1. LaYO3 [P3m1, #156], +2.25% (10-10) biaxial strain: PBEsol calculated smallest direct gap 4.330 eV
2. rutile (TiO2): GW (G0W0@PBE) calculated smallest direct gap 3.174 eV [expt.: smallest direct gap 3.2 eV (rutile)]